Simulation summary

When CsCeTe4 (space group P4/nbm) (U: 5, valence: 3) is calculated with r2SCAN+U, with Ce³⁺ and U = 5 eV, the energy position of the topmost occupied 4f state from r²SCAN+U is -3.4 eV and the position of the lowest unoccupied 4f level (r2SCAN+U) is 2.6 eV.
When YbGaSiH (space group #156) (U: 7, valence: 2) is calculated with r2SCAN+U, with Yb²⁺ and U = 7 eV, the energy position of the topmost occupied 4f state from r²SCAN+U is -2.0 eV.
We ran r2SCAN+U, with Ho³⁺ and U = 5 eV on HoInCl6 (space group #22) (U: 5, valence: 3) and found that its energy position of the topmost occupied 4f state from r²SCAN+U is -3.5 eV and its position of the lowest unoccupied 4f level (r2SCAN+U) is 4.6 eV.
We ran r2SCAN+U, with Tm³⁺ and U = 5 eV on TmAgSe2 (space group #19) (U: 5, valence: 3) and found that its energy position of the topmost occupied 4f state from r²SCAN+U is -5.6 eV.